First-principles data

[SevenNet-0 (machine-learned potential)] PrGa2Al2 (space group I4/mmm): formation energy = -0.46 eV per atom
[PBE] SbFeO3 (space group R3c): formation energy = -1.20 eV per atom
[LDA] SnMgO₂ (space group P3m1) (remark: doubtful: it includes the strain energy of another functional's geometry): formation energy = -2.00 eV per atom
[PBEsol] Pt₂ZrTaTe₈ (space group P2/m): formation energy = -0.35 eV per atom
[PBE] SnZrSr₂O₆ (space group P4mm): formation energy = -2.71 eV per atom
[PBE] Al₅PAs₂Sb₂ (space group Cm): formation energy = -0.36 eV per atom
[r²SCAN] cubic perovskite NbBaO₃ (space group Pm3̄m) (remark: doubtful: it includes the strain energy of another functional's geometry): formation energy = -3.02 eV per atom
[SevenNet-l3i5 (machine-learned potential)] MoCrN₂ (space group P3̄m1), ordered, space group P3̄m1, 62% unlike pairs (remark: doubtful: the cells may differ in a second way, such as a distortion that only some of them made, so their differences needn't come from the stated change): formation energy = -0.47 eV per atom
[rev-vdW-DF2] SnHfS₄ (space group C2/m): formation energy = -1.06 eV per atom
[vdW-DF-C09] Ba₂CsAsCl₂ (space group P6̄m2): formation energy = -2.04 eV per atom
[PBE] AlCuRuNi (space group F4̄3m): formation energy = -0.15 eV per atom
[PBE+U] VInCsF₅ (space group Imma): formation energy = -2.90 eV per atom
[PBEsol] Co₃RhFe₄ (space group P4/mmm): formation energy = 0.01 eV per atom
[PBE] HfGeO₄ (space group P4̄m2): formation energy = -2.27 eV per atom
[PBEsol] SnPbSc₂O₆ (space group R3̄): formation energy = -2.44 eV per atom
[PBE] MgZn2O3 (space group C2), C2 order with 50% unlike pairs: formation energy = -1.84 eV per atom
[MS2] GaIn₂Sb₃ (space group P3m1) (remark: doubtful: it includes the strain energy of another functional's geometry): formation energy = -0.09 eV per atom
[MACE-MPA-0 (machine-learned potential)] InAl5N6 (space group Cm): formation energy = -1.17 eV per atom
[PBE] zinc-blende ZnS (space group F4̄3m): formation energy = -0.80 eV per atom [experiment: formation enthalpy -202.9 kJ/mol (sphalerite, 298 K)]
[MACE-MPA-0+D3(BJ) (machine-learned potential)] GaIn₂YO₆ (space group R3): formation energy = -2.33 eV per atom
[MACE-MPA-0 (machine-learned potential)] Hg₄S₂SeTe (space group P3m1), ordered, space group P3m1, 10% unlike pairs: formation energy = -0.14 eV per atom
[PET-MAD-S 1.6 (machine-learned potential)] Al₄Y₄Ge₃Si (space group Amm2): formation energy = -0.72 eV per atom
[LDA] MoWO₄ (space group P6̄m2): formation energy = -2.31 eV per atom
[PBE] Zn₂HgCdSe₄ (space group P3m1) (remark: doubtful: it includes the strain energy of another functional's geometry): formation energy = -0.51 eV per atom
[PBE] Ir₄GeSi₃ (space group R3): formation energy = -0.46 eV per atom
[PBE] Nb₅MoN₆ (space group Cmmm): formation energy = -0.85 eV per atom
[PBE] orthorhombic CaF₂ (remark: doubtful: it includes the strain energy of another functional's geometry): formation energy = -3.87 eV per atom [experiment: CaF2 (Fm-3m): formation enthalpy -290.2 kcal/mol, or -4.195 eV/atom (298 K)]
[PBE+U] CrBaNaO₃ (space group Cmce): formation energy = -2.22 eV per atom
[PBE+U] CoLiSi₂O₆ (space group Cc): formation energy = -2.62 eV per atom
[PET-MAD-S 1.6 (machine-learned potential)] Ga₂InN₃ (space group P3m1): formation energy = -0.41 eV per atom
[PBEsol] WMoP2As2 (space group Cm): formation energy = -0.34 eV per atom
[r²SCAN] Al₃InAsSb₃ (space group Cm): formation energy = -0.30 eV per atom